{"compound": "Ga4BiSb3", "space_group": "P-43m", "method": "HSE06", "remark": "doubtful: it includes the strain energy of another functional's geometry", "mixing enthalpy with respect to F-43m GaSb and F-43m GaBi [meV per atom]": 5.699}